Formula; Symmetry; Case; Functional; Remark; Result
β-Si3N4(0001) surface terminated with 6.0 NH2 and 6.0 NH per nm²; -; "band of the rock of CH3 bonded to N (mixed with the antisymmetric N-C stretch of CH3 bonded to N; the 2nd highest in wavenumber of 3 such; 2 modes per cell) at the reacting site after the step N-H* + HfCp(NMe2)3 → N-Hf(C5H5)(NMe2)2* + HNMe2, 1.5 nm² cell"; r2SCAN+rVV10; "such values missed their lab check in r2SCAN+rVV10; the product may have lower forms"; "harmonic wavenumber (intensity-weighted mean) 1155 cm-1; harmonic wavenumber with D in place of H 927 cm-1"
ordered Hf0.5Zr0.5O2; Pc; interstitial oxygen neighboring a tungsten dopant on a hafnium site (O(i)–W(Hf)), polar orthorhombic phase, Hf and Zr in alternate (001) planes, charge +2, at a 3-fold site of O, C1 symmetry, local vibrational mode: the only one, mainly a stretch of O-O; HSE06 at r2SCAN's lattice; its lab check passed, but had no case like this; harmonic wavenumber 1065 cm-1
Ru(0001), with a quarter layer of O in hcp hollows (2×2); -; band of the symmetric Ru-O stretch of O bonded to Mo and two Ru (one mode per cell) at the reacting site after the step MoO2Cl2 → MoO2Cl* + Cl*, 1.0 nm² cell; rev-vdW-DF2; "such values missed their lab check in r2SCAN+rVV10; the product may have lower forms"; harmonic wavenumber 417 cm-1
H-passivated Ge(111) surface with one H bonded to each top-layer Ge; -; band of the symmetric C-H stretch of CH3 bonded to Si (3 modes per cell) at the reacting site after the step Ge-H* + SiMe3(NMe2) → Ge-SiMe3* + HNMe2, 1.2 nm² cell; DFT (PBEsol); the product may have lower forms; harmonic wavenumber (intensity-weighted mean) 2940 cm-1
amorphous SiO2 with 4.1 OH per nm²; -; "band of the Hf-O stretch of OH bonded to Hf (mixed with the motion of the slab's own bonds; the higher in wavenumber of 2 such; one mode per cell) at the reacting site before the step O-H* + O-Hf(OH)3* → (O)2Hf(OH)2* + H2O (earlier: HfCl4 binds at O-H and loses Cl as HCl, then H2O replaces the grafted group's Cl with OH, releasing HCl (three times)), 1.5 nm² cell"; rev-vdW-DF2; "such values missed their lab check in r2SCAN+rVV10; one small patch, and a learned potential made the glass; less sure, as it couples to atoms that were held"; harmonic wavenumber 687 cm-1
clean, 2×1-reconstructed (001) face of silicon; -; band of the twist of SiH2 bonded to Cl and Ge (one mode per cell) at the reacting site after the step SiH3Cl(g) → SiH2Cl* + H* (at neighbouring atoms of two dimers in one row (bare Si and bare Ge)), 2.4 nm² cell; DFT (PBEsol); the product may have lower forms; harmonic wavenumber 641 cm-1
bare Ir(111) surface; -; band of the antisymmetric deformation of CH3 bonded to Ir (2 modes per cell) at the reacting site before the step Me* + H* → CH4 (earlier: CH4 dissociates at a bond to H), 1.0 nm² cell; rev-vdW-DF2; such values missed their lab check in r2SCAN+rVV10; harmonic wavenumber (intensity-weighted mean) 1378 cm-1
zincblende gallium arsenide; -; vacancy on the arsenic sublattice neighboring a nitrogen dopant on an arsenic site (VAs–NAs), charge +3, Cs symmetry, local vibrational mode: the highest of 3, mainly a stretch of Ga-N; RPBE at r2SCAN's lattice; -; harmonic wavenumber (64-site cell, one k-point) 526 cm-1
bare Mo(110) surface; -; "band of the rock of CH3 bonded to three Mo (the lower in wavenumber of 2 such; one mode per cell) at the reacting site after the step Pt(MeCp)Me3 → Pt(MeCp)Me2* + Me*, 1.1 nm² cell"; r2SCAN+rVV10; "such values missed their lab check in r2SCAN+rVV10; other bonds also changed, which the equation doesn't show; the product may have lower forms"; "harmonic wavenumber 457 cm-1; harmonic wavenumber with D in place of H 336 cm-1"
cubic Y2O3; Ia-3; Ge on Y's site next to N on O's site, charge +3, C1 symmetry, local vibrational mode: the highest of 2, mainly a stretch of O-N; HSE06 at r2SCAN's lattice; its lab check passed, but had no case like this; harmonic wavenumber 1161 cm-1
(0001)-oriented α-Al2O3 with a hydroxylated surface (15.3 bridging OH sites/nm²); -; band of the O-H stretch of OH bonded to two Al (one mode per cell) at the reacting site before the step O-SiMe3* + Al2Me6 → O-Al2Me5* + SiMe4 (earlier: SiMe3(NMe2) binds at O-H and loses NMe2 as HNMe2), 1.4 nm² cell; rev-vdW-DF2; such values missed their lab check in r2SCAN+rVV10; harmonic wavenumber 3728 cm-1
wurtzite GaN; P63mc; B on Ga's site next to P on N's site, charge 0, Cs symmetry, local vibrational mode: the 3rd highest of 7, mostly of atoms other than the defect's B, in a phonon gap; HSE06 at r2SCAN's lattice; its lab check passed, but had no case like this; harmonic wavenumber 465 cm-1
HfO2 (amorphous, surface OH: 6.7 nm⁻²); -; "band of the Hf-Cl stretch of Cl bonded to Hf (mixed with the antisymmetric Hf-O stretch of OH bonded to two Hf; the higher in wavenumber of 2 such; one mode per cell) at the reacting site after the step O-HfCl3* + H2O → O-HfCl2(OH)* + HCl (earlier: HfCl4 binds at O-H and loses Cl as HCl), 1.2 nm² cell"; rev-vdW-DF2; "such values missed their lab check in r2SCAN+rVV10; one small patch, and a learned potential made the glass; the product may have lower forms; less sure, as it couples to atoms that were held"; harmonic wavenumber 349 cm-1
InGaZnO4 (amorphous, surface OH: 6.9 nm⁻²); -; band of the O-H stretch of OH bonded to two Ga (one mode per cell) at the reacting site after the step O-GaMe2* + H2O → O-GaMe(OH)* + CH4 (earlier: GaMe3 binds at O-H and loses Me as CH4), 1.2 nm² cell; r2SCAN+rVV10; "such values missed their lab check in r2SCAN+rVV10; one small patch, and a learned potential made the glass; the product may have lower forms"; "harmonic wavenumber 3814 cm-1; anharmonic wavenumber (Morse estimate) 3627 cm-1; harmonic wavenumber with D in place of H 2777 cm-1"
NH2/H-terminated AlN(10-10) (one NH2 on each surface Al, one H on each surface N); -; band of the symmetric N-H stretch of hydrogen-bonded NH2 bonded to Al (2 modes per cell) at the reacting site after the step N-H* + N-Hf(NH2)3* → (N)2Hf(NH2)2* + NH3 (earlier: HfCl4 binds at N-H and loses Cl as HCl, then NH3 replaces the grafted group's Cl with NH2, releasing HCl (three times)), 0.9 nm² cell; rev-vdW-DF2; the product may have lower forms; harmonic wavenumber (intensity-weighted mean) 3338 cm-1
hydroxylated MgO(111), with 13.1 bridging OH per nm²; -; "band of the rock of CH3 bonded to N (the 2nd highest in wavenumber of 3 such; 3 modes per cell) at the reacting site after the step O-H* + Hf(NMe2)4 → O-Hf(NMe2)3* + HNMe2, 0.9 nm² cell"; r2SCAN+rVV10; "such values missed their lab check in r2SCAN+rVV10; the product may have lower forms"; "harmonic wavenumber (intensity-weighted mean) 1148 cm-1; harmonic wavenumber with D in place of H 924 cm-1"
hafnium silicate; I41/amd; titanium dopant on a hafnium site neighboring a boron dopant on a silicon site (TiHf–BSi), charge -1, C2v symmetry, local vibrational mode: the 3rd highest of 4, in a phonon gap; HSE06 at r2SCAN's lattice; its lab check passed, but had no case like this; harmonic wavenumber 790 cm-1
bixbyite indium oxide; -; interstitial oxygen neighboring a titanium dopant on an indium site (O(i)–Ti(In)), charge +2, C1 symmetry, local vibrational mode: the only one found about its light atoms, mainly a stretch of O-O; HSE06 at r2SCAN's lattice; "its lab check passed, but had no case like this; further local modes may be missing"; harmonic wavenumber 1287 cm-1
m-zirconia; -; yttrium dopant on a zirconium site neighboring a nitrogen dopant on an oxygen site (YZr–NO), charge +3, at a 3-fold site of O, C1 symmetry, local vibrational mode: the highest of 2; PBEsol at r2SCAN's lattice; its lab check passed, but had no case like this; harmonic wavenumber 1103 cm-1
bare Cu(111) surface; -; band of the symmetric C-H stretch of CH3 bonded to Si (3 modes per cell) at the reacting site after the step SiMe3(NMe2) → SiMe3* + NMe2*, 0.9 nm² cell; rev-vdW-DF2; "such values missed their lab check in r2SCAN+rVV10; the product may have lower forms"; harmonic wavenumber (intensity-weighted mean) 2899 cm-1
rhombohedral LaAlO3; R-3c; N on O's site next to Sr on La's site, charge +2, C1 symmetry, further mode above the host's phonon bands: the 3rd highest of 3, largest on an O with 2 Al and 3 La as neighbours; DFT (r2SCAN); -; harmonic wavenumber 830 cm-1
zinc-blende GaP; F-43m; N on P's site next to a vacancy of Ga, charge -1, C3v symmetry, local vibrational mode: the 2nd highest of 2, in a phonon gap; HSE06 at r2SCAN's lattice; "its lab check passed, but had no case like this; the cell may be too small"; harmonic wavenumber (64-site cell, one k-point) 306 cm-1